Simulation summary

Calculations on a Tc_Al center in wurtzite AlN (P6_3mc) (charge -2, spin 2, about Cs symmetry, nucleus: Al with 4 N at 1.81 to 1.90 Å, 3.24 Å from the atom with the most spin) with r2SCAN on HSE06 geometries (remark: the isotropic part lacks core polarization) yield an a_iso(²⁷Al) of 4.91 MHz and a ²⁷Al dipolar hyperfine coupling b (A∥ = a_iso + 2b) of 0.53 MHz.

With DD-PBE0 on HSE06 geometries, we obtain for Ge_Al-La_Al in corundum (Al2O3) (charge 0, spin 1/2, about C1 symmetry, nucleus: Al with 6 O at 1.80 to 2.01 Å, 3.03 Å from the atom with the most spin) (remark: this charge is never the stable one; the isotropic part lacks core polarization) an a_iso(²⁷Al) of -4.23 MHz and a ²⁷Al dipolar hyperfine coupling b (A∥ = a_iso + 2b) of 0.48 MHz.